Formula  Symmetry  Case  Theory  Remark  Result
Al2Cu  #139  -2% [100] uniaxial strain  GGA-PBEsol  -  density of states within about 0.2 eV of the Fermi energy 0.361 states/eV per atom; σ (uniaxial, tension positive) -3.124 GPa
Ni3S2  #155  -  GGA-PBE  -  density of states within about 0.2 eV of the Fermi energy 0.426 states/eV per atom
TiWAgCu2  #107  -  r²SCAN  -  density of states within about 0.2 eV of the Fermi energy 0.834 states/eV per atom
Ge5Si2C3  Cm  -  DFT-LDA  -  density of states within about 0.2 eV of the Fermi energy 0.256 states/eV per atom
TiWO5  #38  +2.4% (001) biaxial strain, out-of-plane dimension fixed  vdW-DF-C09  doubtful  density of states within about 0.2 eV of the Fermi energy 0.094 states/eV per atom
B2 NiAl  -  -  revPBE  -  density of states within about 0.2 eV of the Fermi energy 0.435 states/eV per atom; mean magnitude of the group velocity on the Fermi surface 7.125 10⁵ m/s
MoAlGe  #153  biaxial ε∥ = +2.4%, (0001) plane  DFT-LDA  -  density of states within about 0.2 eV of the Fermi energy 0.584 states/eV per atom
HfNbVSi6  #3  -  GGA-PBE  -  density of states within about 0.2 eV of the Fermi energy 0.277 states/eV per atom
B2 NbRu  #221  -  revPBE  -  density of states within about 0.2 eV of the Fermi energy 1.670 states/eV per atom; mean magnitude of the group velocity on the Fermi surface 3.063 10⁵ m/s
Rb2Sn2H5Br  #123  at 3 GPa  GGA-PBE  doubtful  density of states within about 0.2 eV of the Fermi energy 0.070 states/eV per atom
TaWS3Se  #156  biaxial ε∥ = +1%, (0001) plane  PBE+D3(BJ)  -  density of states within about 0.2 eV of the Fermi energy 0.422 states/eV per atom; energy difference ΔE with respect to the unstrained lattice 2.758 meV per atom; average in-plane stress (tensile positive) 2.495 GPa
ordered InP0.5Sb0.5  #160  +1.2% [1-100] uniaxial strain  GGA-PBE  doubtful  density of states within about 0.2 eV of the Fermi energy 0.059 states/eV per atom